We ran r²SCANh on CuZn2AlS4 [I-42m] and found that its static dielectric constant ε<sub>0</sub> is 7.9.

We ran r²SCAN's bands fitted to HSE06's (with spin-orbit coupling) on Mg<sub>2</sub>CdSeS<sub>2</sub> [Cmc2<sub>1</sub>] and found that its SOC-included HSE06 gap of the input bands is 3.36 eV.

When Na<sub>6</sub>Hf<sub>2</sub>O<sub>7</sub> [C2/c] (temperature: 300) is calculated with Boltzmann equation in r²SCAN, the average κ<sub>L</sub> at room temperature (BTE, r2SCAN) is 3.15 W m-1 K-1, the lowest directional κ<sub>L</sub> at room temperature (r2SCAN) is 2.75 W m-1 K-1, the κ<sub>L</sub> anisotropy (max/min) at room temperature from the r²SCAN phonon BTE is 1.28, the mean phonon Γ/ω at room temperature (r2SCAN BTE) is 2.23 % and the wave-like tunneling fraction of the lattice thermal conductivity at room temperature from the Boltzmann transport equation with r2SCAN is 15.75 %.

We ran DFT-r2SCAN on the (310) surface of Y3GaN [Pm-3m] and found that its E<sub>surf</sub> is 1.40 J m⁻².